r²SCAN+rVV10 run on cobalt oxyhydroxide (Fdd2, orthorhombic) finished: energy of formation = -1.29 eV/atom
r²SCAN run on MnLa2LiO6 (P-1, triclinic) finished: energy of formation = -2.85 eV/atom
GGA-PBE run on copper manganese arsenide (P-62m, hexagonal) finished: energy of formation = -0.01 eV/atom
r²SCAN run on NiCa2 (P-3m1, trigonal) finished: energy of formation = -0.07 eV/atom